{"compound": "Si_Ge at the NiGe(001)/Ge(001) interface", "system": "sheet concentration of 1.03×10¹⁴ atoms/cm²", "method": "r²SCAN", "remark": "the contact is strongly strained; an idealized interface; this method failed its lab check", "ΔE_seg (bulk Ge → interface) [eV]": -0.41, "dopant energy at the interface relative to that in bulk NiGe [eV]": -0.08, "energy to move the dopant from the germanium interior to the NiGe interior [eV]": -0.33}
{"compound": "interfacial arsenic impurity on silicon lattice sites, TiSi(010) on Si(110)", "system": "sheet concentration of 1.59×10¹⁴ atoms/cm²", "method": "HSE", "remark": "the contact is strongly strained; an idealized interface; the same calculation in r2SCAN failed its lab check", "ΔE_seg (bulk Si → interface) [eV]": -1.21, "dopant energy at the interface relative to that in bulk TiSi [eV]": -0.88, "energy to move the dopant from the silicon interior to the TiSi interior [eV]": -0.33}
{"compound": "interfacial Ga on Si lattice sites at the Ag(111)/Si(111) contact", "system": "sheet concentration of 1.95×10¹⁴ atoms/cm²", "method": "r²SCAN", "remark": "another sort of site lies lower; an idealized interface; this method failed its lab check", "ΔE_seg (bulk Si → interface) [eV]": -0.48, "electron barrier change due to interface doping, Φ_Bn(doped) − Φ_Bn(clean) [eV]": -0.05}
{"compound": "NiGe(010)/Ge(001), F interstitial at the interface", "system": "sheet concentration of 1.55×10¹⁴ atoms/cm²", "method": "r²SCAN", "remark": "another sort of site lies lower; a lone dopant may differ; an idealized interface; this method failed its lab check", "ΔE_seg (bulk Ge → interface) [eV]": -0.83, "dopant energy at the interface relative to that in bulk NiGe [eV]": -2.07, "energy to move the dopant from the germanium interior to the NiGe interior [eV]": 1.23}
{"compound": "Si in place of Al or Ga at the interface of Al0.25Ga0.75As on GaAs(001)", "system": "1.56×10¹⁴ per cm²", "method": "r²SCAN", "dopant energy at the interface relative to that in bulk GaAs [eV]": 0.00, "dopant energy at the interface relative to that in bulk Al0.25Ga0.75As [eV]": 0.00, "partition energy in Al0.25Ga0.75As relative to GaAs [eV]": 0.00}
{"compound": "oxygen interstitial at the NiGe(001)/Ge(001) interface", "system": "sheet concentration of 1.03×10¹⁴ atoms/cm²", "method": "HSE", "remark": "another sort of site lies lower; the contact is strongly strained; an idealized interface; the same calculation in r2SCAN failed its lab check", "ΔE_seg (bulk Ge → interface) [eV]": -1.01, "dopant energy at the interface relative to that in bulk NiGe [eV]": -2.50, "energy to move the dopant from the germanium interior to the NiGe interior [eV]": 1.50}
{"compound": "P in place of Si at the interface of Ti(0001) on 4H-SiC(0001)", "system": "0.76×10¹⁴ per cm²", "method": "r²SCAN", "remark": "the reference site may not be converged; an idealized interface; this method failed its lab check on Si and Ge", "segregation energy referenced to the 4H-SiC interior (negative favours the interface) [eV]": -1.45}
{"compound": "Na as an interstitial at the interface of Ge on Si(001)", "system": "0.84×10¹⁴ per cm²", "method": "r²SCAN", "ΔE_seg (bulk Si → interface) [eV]": -0.32, "ΔE_seg (bulk Ge → interface) [eV]": -0.07}
{"compound": "Se in place of Ge or Si at the interface of CoSi2(001) on Si0.5Ge0.5(001)", "system": "1.62×10¹⁴ per cm²", "method": "r²SCAN", "remark": "the contact is strongly strained; a lone dopant may differ; an idealized interface; this method failed its lab check", "dopant energy at the interface relative to that in bulk Si0.5Ge0.5 [eV]": -1.36, "dopant energy at the interface relative to that in bulk CoSi2 [eV]": -1.13, "partition energy in CoSi2 relative to Si0.5Ge0.5 [eV]": -0.23}
{"compound": "Sc_Ni substitutional defect at the NiSi0.5Ge0.5(010)/Si0.5Ge0.5(001) heterointerface", "system": "sheet concentration of 1.62×10¹⁴ atoms/cm²", "method": "HSE", "remark": "another sort of site lies lower; a lone dopant may differ; an idealized interface; the same calculation in r2SCAN failed its lab check", "dopant energy at the interface relative to that in bulk NiSi0.5Ge0.5 [eV]": -1.55, "electron barrier change due to interface doping, Φ_Bn(doped) − Φ_Bn(clean) [eV]": -0.17}
{"compound": "selenium occupying the germanium site at the interface of GaAs grown on (001)-oriented germanium", "system": "sheet concentration of 0.78×10¹⁴ atoms/cm²", "method": "r²SCAN", "ΔE_seg (bulk Ge → interface) [eV]": -0.41, "change in the band offsets of GaAs relative to Ge [eV]": 0.19}
{"compound": "In in place of Ge at the interface of NiGe(010) on Ge(001)", "system": "1.55×10¹⁴ per cm²", "method": "HSE", "remark": "an idealized interface; the same calculation in r2SCAN failed its lab check", "ΔE_seg (bulk Ge → interface) [eV]": -1.01, "dopant energy at the interface relative to that in bulk NiGe [eV]": -0.33, "energy to move the dopant from the germanium interior to the NiGe interior [eV]": -0.67}
{"compound": "lanthanum impurity on the Ti site at the C49 TiSi2(010)/Si(001) interface", "system": "sheet concentration of 1.69×10¹⁴ atoms/cm²", "method": "HSE", "remark": "the contact is strongly strained; a lone dopant may differ; an idealized interface; the same calculation in r2SCAN failed its lab check", "E_seg (bulk C49-TiSi2 → interface) [eV]": -3.51}
{"compound": "Pd substituting for W at the WSi2(110)/Si(111) interface", "system": "sheet concentration of 1.95×10¹⁴ atoms/cm²", "method": "r²SCAN", "remark": "another sort of site lies lower; the contact is strongly strained; an idealized interface; this method failed its lab check", "dopant energy at the interface relative to that in bulk WSi2 [eV]": -1.30}
{"compound": "Ga in place of Ge or Si at the interface of Si0.5Ge0.5 on Si(111)", "system": "1.95×10¹⁴ per cm²", "method": "HSE", "remark": "the alloy is an ordered stand-in", "ΔE_seg (bulk Si → interface) [eV]": -0.31, "dopant energy at the interface relative to that in bulk Si0.5Ge0.5 [eV]": 0.03, "energy to move the dopant from the silicon interior to the Si0.5Ge0.5 interior [eV]": -0.35}
{"compound": "Bi_P at the In0.5Al0.5P/In0.5Ga0.5P(001) interface", "system": "sheet concentration of 1.55×10¹⁴ atoms/cm²", "method": "HSE", "dopant energy at the interface relative to that in bulk In0.5Ga0.5P [eV]": 0.00, "dopant energy at the interface relative to that in bulk In0.5Al0.5P [eV]": -0.19, "partition energy in In0.5Al0.5P relative to In0.5Ga0.5P [eV]": 0.20, "shift of the VBO and CBO (In0.5Al0.5P − In0.5Ga0.5P) [eV]": 0.00}
{"compound": "tellurium replacing germanium or silicon at the interface between the Ge layer and the Si0.25Ge0.75(001) substrate", "system": "sheet concentration of 1.59×10¹⁴ atoms/cm²", "method": "HSE", "remark": "the alloy is an ordered stand-in", "dopant energy at the interface relative to that in bulk Si0.25Ge0.75 [eV]": -0.03, "ΔE_seg (bulk Ge → interface) [eV]": -0.04, "energy to move the impurity from the Si0.25Ge0.75 interior to the germanium interior [eV]": 0.02}
{"compound": "P_Si at the Ti3SiC2(0001)/4H-SiC(0001) interface", "system": "sheet concentration of 0.76×10¹⁴ atoms/cm²", "method": "r²SCAN", "remark": "the reference site may not be converged; an idealized interface; this method failed its lab check on Si and Ge", "segregation energy referenced to the 4H-SiC interior (negative favours the interface) [eV]": -1.42, "dopant energy at the interface relative to that in bulk Ti3SiC2 [eV]": 1.30}
{"compound": "Be in place of Ge or Si at the interface of Si0.5Ge0.5 on Si(111)", "system": "1.95×10¹⁴ per cm²", "method": "r²SCAN", "remark": "the alloy is an ordered stand-in", "ΔE_seg (bulk Si → interface) [eV]": -0.57, "dopant energy at the interface relative to that in bulk Si0.5Ge0.5 [eV]": 0.07, "energy to move the dopant from the silicon interior to the Si0.5Ge0.5 interior [eV]": -0.65}
{"compound": "substitutional P impurity (Ge or Si site) at the Ge-on-Si(111) interface", "system": "sheet concentration of 1.95×10¹⁴ atoms/cm²", "method": "r²SCAN", "ΔE_seg (bulk Si → interface) [eV]": 0.02, "ΔE_seg (bulk Ge → interface) [eV]": -0.33, "E(impurity in Ge) − E(impurity in Si) [eV]": 0.35}
{"compound": "untwinned (type-A) CoSi2(111)/Si(111) heterointerface with Al atoms occupying Si sites", "system": "sheet concentration of 1.95×10¹⁴ atoms/cm²", "method": "HSE", "remark": "the contact is strongly strained; an idealized interface; the same calculation in r2SCAN failed its lab check", "ΔE_seg (bulk Si → interface) [eV]": -1.61, "dopant energy at the interface relative to that in bulk CoSi2 [eV]": -0.56, "energy to move the dopant from the silicon interior to the CoSi2 interior [eV]": -1.05}
{"compound": "S_N at the In0.25Ga0.75N/GaN(0001) interface", "system": "sheet concentration of 2.85×10¹⁴ atoms/cm²", "method": "HSE", "dopant energy at the interface relative to that in bulk GaN [eV]": -0.49, "dopant energy at the interface relative to that in bulk In0.25Ga0.75N [eV]": -0.12, "partition energy in In0.25Ga0.75N relative to GaN [eV]": -0.37}
{"compound": "nitrogen substituted for arsenic or phosphorus at the interface between In0.5Al0.5As and the InP(001) substrate", "system": "sheet concentration of 1.43×10¹⁴ atoms/cm²", "method": "r²SCAN", "dopant energy at the interface relative to that in bulk InP [eV]": -0.32, "dopant energy at the interface relative to that in bulk In0.5Al0.5As [eV]": 0.23, "partition energy in In0.5Al0.5As relative to InP [eV]": -0.54, "shift of the VBO and CBO (In0.5Al0.5As − InP) [eV]": -0.01}
{"compound": "WSi2(110)/Si(111), H interstitial at the interface", "system": "sheet concentration of 1.95×10¹⁴ atoms/cm²", "method": "r²SCAN", "remark": "another sort of site lies lower; a nearly equal site gives another shift; the contact is strongly strained; a lone dopant may differ; an idealized interface; this method failed its lab check", "ΔE_seg (bulk Si → interface) [eV]": -1.19, "dopant energy at the interface relative to that in bulk WSi2 [eV]": -1.20, "energy to move the dopant from the silicon interior to the WSi2 interior [eV]": 0.01}